First-principles data

A two-dimensional (2D) nanosheet of MnPTe₃ was studied in DFT (PBE), where its workfunction equals 4.44 eV. Within DFT (PBE), a (110)-oriented film of titanium mononitride (TiN) (thickness ≈ 8 Å) is found to have a workfunction of 3.04 eV.